The step along [1-10] on the (110) surface of WSi2 (C11b structure, unreconstructed, one layer high, from the vicinal (1 1 -1) surface with terraces 7.8 Å wide, third lowest-energy edge termination in PBEsol at midway chemical potentials, whose least coordinated atom is W with 5 neighbours, with 1 fewer Si atom per period than the crystal and its terraces would have) was studied in PBEsol, where its decrease in step formation energy per step period upon structural relaxation equals 265 meV, its number of missing neighbors within 3.13 Å per step period, in excess of those of the terraces equals 4, its step-edge repeat length equals 4.53 Å and its ledge height equals 2.27 Å. Within rev-vdW-DF2, surface reaction Rh(CH3C(O)CHC(CH2)O)(CO)2* = Rh(CO)2* + CH3C(O)CHC(CH2)O* at Rh(111) (remark: this method missed its lab check; DFT didn't follow the whole path) is found to have an energy barrier for the surface reaction from the adsorbed initial state of 1.00 eV.